First-principles data

Cu3SbSe4 (space group I-42m), substitutional Si on the Cu site (site 2 of 2), 1 in 24; r2SCAN; substitution energy E_sub: 0.6 eV
La2Au4CuGa3 (space group P-4m2); v2-sregTM; density of states N(E) averaged over approximately EF ± 0.4 eV: 0.564 states/eV per atom
SrAuP (space group I41md), (100) surface, 10.7 Å film; r2SCAN; density of states N(E) averaged over approximately EF ± 0.2 eV: 0.230 states/eV per atom
ZnIn2Se4 (space group P-42m), neutral Zn-on-In antisite, 28-atom cell, from the pure elements; PBEsol; formation enthalpy: 0.9 eV
InNbO3, 2D sheet; r2SCAN+rVV10; VBM depth below vacuum: 5.9 eV
CoFe (space group Cmme), (010) surface, 4.0 Å film; PBEsol; spin polarization ratio near the Fermi energy: -64.50 %; largest local spin magnetic moment μ_spin: 2.725 μB
GaNb5Sb2 (space group C2/c), substitutional Si on the Ga site, 1 in 4; PBEsol; density of states N(E) averaged over approximately EF ± 0.4 eV: 0.589 states/eV per atom
Ba5Ca5Sr2 (space group C2/m), substitutional Sc on the Sr site, 1 in 6; PET-MAD-S 1.6 (machine-learned potential); substitution energy E_sub: 1.3 eV
TiVCSi (space group Pmm2); HSE12s; density of states N(E) averaged over approximately EF ± 0.4 eV: 0.449 states/eV per atom
GaHfSc2 (110) surface (space group P4/mmm), 4.5 Å film; MS-PBEl (remark: doubtful: it includes the strain energy of another functional's geometry); surface energy σ: 1.3 J/m2
InO4V-I; PBEsol; E_f: -2.1 eV atom⁻¹
BaCaSi (100) surface (space group Pnma), 12.7 Å film; r2SCAN+rVV10; computed bandgap energy: 0.0 eV
BaSrAg2Te2F2 (space group P4mm), Ca substituting for Sr, 1 in 4; HSE06; computed widest DOS gap near the Fermi level EF: 2.260 eV; computed energy of the lowest unoccupied state relative to the highest occupied state: 2.260 eV
PdSe6Ta2 (space group C2/m); rVV10; density of states N(E) averaged over approximately EF ± 0.4 eV: 0.200 states/eV per atom
CuIn4Ir (space group Fmmm), neutral In monovacancy, 24-atom cell, from the pure elements; MACE-MPA-0 (machine-learned potential); formation enthalpy: 1.1 eV
RuCoNi2 (space group P-6m2); MACE-MPA-0 (machine-learned potential); elastic constant C44: 95.25 GPa; Hill-averaged Poisson ratio: 0.288
AgAuSeSiSrTe3 (space group P1); r2SCAN; density: 6.032 g/cm3; mean nearest-neighbour (NN) spacing: 2.575 Å; lattice constant a: 6.629 Å; b-axis length: 6.855 Å; lattice parameter c: 6.868 Å; avg. distance from Ag to its 5 NNs: 2.923 Å
CdHg4Se3Te2 (space group Cm), neutral Hg monovacancy (site 1 of 4), 30-atom cell, from the pure elements; PBEsol (remark: doubtful); formation enthalpy: 1.8 eV
PdNiF6 (space group R-3), (10-10) surface, 5.7 Å film; r2SCAN; work function Φ: 7.9 eV
AlCuSTe (010) surface (space group Cc), 7.9 Å film; PBEsol; E_vac − E_CBM: 4.1 eV
W2MoN3 (space group C2), neutral W-on-Mo antisite, 36-atom cell, from the pure elements; r2SCAN+SOC (remark: doubtful: it includes the strain energy of another functional's geometry); formation enthalpy: 0.6 eV
AlBaOSr2 (space group P4/mmm); PBEsol; transverse sound velocity vt of the polycrystalline aggregate: 2.384 km s⁻¹; ΘD (elastic): 259.4 K
Bi3Mg4 (space group I-43d), substitutional Ag on the Mg site, 6.25% Ag; PBEsol; density of states N(E) averaged over approximately EF ± 0.4 eV: 0.468 states/eV per atom
Sn4Ge6S2Te5Se3 (space group Pm); MVS (remark: doubtful: so small a gap may close between the k-points); strong-absorption onset (α = 10 μm⁻¹): 0.874 eV; R at 589 nm: 60.43 %; RI at 589 nm: 4.910; Im(ñ) at 589 nm: 3.835; RI at 193 nm: 1.331; Im(ñ) at 193 nm: 2.052